Simulation summary

Calculations on NiCoY (P-6m2) with DFT (r2SCAN) yield an enthalpy of formation of -0.1 eV atom⁻¹. Calculations on Pd2TiIn (Fm-3m) with DFT (r2SCAN) yield an enthalpy of formation of -0.6 eV atom⁻¹. Calculations on PdAg2TlF8 (Cmmm) with DFT (r2SCAN) yield an enthalpy of formation of -1.6 eV atom⁻¹. With DFT (r2SCAN), we obtain for AgSb(PO4)2 (P-3) an enthalpy of formation of -1.8 eV atom⁻¹. Calculations on InZn2Pd2Ti (P-3m1) with DFT (r2SCAN) yield an enthalpy of formation of -0.4 eV atom⁻¹. Calculations on RuNi (Pmmn) with DFT (r2SCAN) yield an enthalpy of formation of 0.1 eV atom⁻¹. With r²SCAN+rVV10, we obtain for LaSbS3 (P21/c) an enthalpy of formation of -1.4 eV atom⁻¹. With DFT (r2SCAN), we obtain for La3Rh2 (R-3c) an enthalpy of formation of -0.7 eV atom⁻¹. Calculations on PbLiKS2 (C2/m) with r²SCAN+rVV10 yield an enthalpy of formation of -1.1 eV atom⁻¹. Calculations on V5Nb5Ge6 (Amm2) with DFT (r2SCAN) yield an enthalpy of formation of -0.5 eV atom⁻¹. Calculations on C13H9N3O4Se (P-1) with r²SCAN+rVV10 yield an enthalpy of formation of -0.1 eV atom⁻¹. Calculations on Ca2GeS4 (Ama2) with DFT (r2SCAN) yield an enthalpy of formation of -1.6 eV atom⁻¹.